First-principles data

At the DFT (PBEsol) level, BaSr2CaS4 (space group Cmmm) (-1% biaxial strain in the (001) plane) shows a volume per atom of 26.5 Å³ per atom.